{"formula": "Al6GaSb7", "sg": "#160", "xc": "PBE", "mean electron mass [electron masses]": 0.07}
{"formula": "WMoTe4", "sg": "Pm", "case": "+3% biaxial strain in the (001) plane", "xc": "PBE+D3(BJ)", "longest distance from Te to its first shell of neighbours [Å]": 2.868, "strain normal to the (001) plane [%]": -2.530}
{"formula": "ZnMnO2", "sg": "#156", "case": "AFM, alternating (10-10) planes", "xc": "PBE", "largest spin moment on one atom [μB]": 4.078}
{"formula": "antiperovskite InCo3N", "case": "+1% [111] uniaxial strain", "xc": "RPBE", "density of states within about 0.2 eV of the Fermi level [states/eV per atom]": 0.557, "spin polarisation near the Fermi level [%]": -47.25, "largest spin moment on one atom [μB]": 1.012, "energy relative to the unstrained cell [meV/atom]": 0.776, "uniaxial stress, positive in tension [GPa]": 2.231}
{"formula": "wurtzite magnesium oxide", "sg": "#186", "case": "+3% biaxial strain parallel to (11-20)", "xc": "LDA", "mean electron mass [electron masses]": 0.33}
{"formula": "zinc oxide", "case": "free-standing 2D crystal", "xc": "revPBE", "electron affinity [eV]": 2.62}
{"formula": "AgNi2Co3", "sg": "#164", "case": "using the Co3Ni2Cu cell parameters", "xc": "PW91", "net moment [μB per atom]": 1.00}
{"formula": "Pt6GaPb", "sg": "P4/mmm", "case": "+1.5% biaxial strain in the (100) plane", "xc": "r2SCAN", "density of states within about 0.2 eV of the Fermi level [states/eV per atom]": 0.494, "energy relative to the unstrained cell [meV/atom]": 4.250, "mean in-plane stress, positive in tension [GPa]": 2.593}
{"formula": "Pb2SSe", "sg": "R-3m", "case": "-1.5% uniaxial strain along [1-100], other dimensions held", "xc": "PET-MAD-S 1.6 (machine-learned potential)", "lowest optical phonon at the zone centre (negative if imaginary) [cm⁻¹]": 46.95}
{"formula": "ZnCuSe2", "sg": "#26", "xc": "SevenNet-l3i5 (machine-learned potential)", "lowest optical phonon at the zone centre (negative if imaginary) [cm⁻¹]": 47.41}
{"formula": "NbTaN2", "sg": "#156", "case": "at a pressure of 5 GPa", "xc": "r2SCAN", "change in volume [%]": -2.002}
{"formula": "CdZnCl4", "sg": "I-4", "xc": "PET-MAD-S 1.6 (machine-learned potential)", "volume [Å³ per atom]": 28.4}
{"formula": "CsCl-type CoHf", "xc": "MACE-MPA-0 (machine-learned potential)", "remark": "without LO-TO splitting", "top optical phonon [cm⁻¹]": 132}
{"formula": "LiHfTeSe", "sg": "#160", "case": "at a pressure of 8 GPa", "xc": "PBEsol", "density of states within about 0.2 eV of the Fermi level [states/eV per atom]": 0.376, "mean Fermi velocity [10⁵ m/s]": 5.555}
{"formula": "VK2F6", "sg": "#63", "xc": "r2SCAN", "calculated gap between filled and empty bands at the mesh's k-points, which can be wider than the band gap (0 if under 0.1 eV) [eV]": 0.79}
{"formula": "FeBi2ScO6", "sg": "#146", "xc": "PET-OMat-S (machine-learned potential)", "remark": "not the ground state", "volume [Å³ per atom]": 13.5}
{"formula": "HgSe2", "sg": "#205", "case": "using the HgS2 cell parameters", "xc": "MACE-MPA-0 (machine-learned potential)", "remark": "without LO-TO splitting", "top optical phonon [cm⁻¹]": 258}
{"formula": "Nb4S3Se5", "sg": "#156", "case": "+3% biaxial strain parallel to (0001)", "xc": "PBE+D3(BJ)", "calculated band gap [eV]": 0.00}
{"formula": "BaMoP2O8", "sg": "C2/m", "case": "+1.6% biaxial strain in the (001) plane", "xc": "PBE", "calculated band gap [eV]": 0.00}
{"formula": "Li5F3Cl2", "sg": "R-3m", "xc": "rev-vdW-DF2", "hole mass (harmonic mean over directions) [m_e]": 0.863}
{"formula": "Cr3V4LuO12", "sg": "#12", "xc": "r2SCAN", "net moment [μB per atom]": 0.15}
{"formula": "Pd2CuSb", "sg": "P-6m2", "xc": "optB88-vdW", "calculated band gap [eV]": 0.00}
{"formula": "VTiHf2O8", "sg": "#8", "case": "+2.4% biaxial strain parallel to (001)", "xc": "PBEsol", "net moment [μB per atom]": 0.08}
{"formula": "ice VIII (H2O)", "sg": "I41/amd", "case": "+1% biaxial strain in the (001) plane, other dimensions held", "xc": "LDA", "calculated smallest direct gap [eV]": 5.327, "expt.": "unstrained H2O (ice, P63/mmc): optical gap 7.4 eV (ultraviolet absorption edge)"}